{"compound": "hexagonal Sr4Pd5Zn3", "space_group": "P-6m2", "system": "mercury-on-zinc substitution (site 2 of 2), 1 of 9 replaced", "method": "OFR2", "remark": "doubtful: it includes the strain energy of another functional's geometry", "substitution energy [eV]": -0.09}
{"compound": "tetragonal HfMnAu4", "space_group": "P4/mmm", "system": "zirconium-on-hafnium substitution, 1 of 4 replaced", "method": "PET-OMat-S (machine-learned potential)", "substitution energy [eV]": -0.03}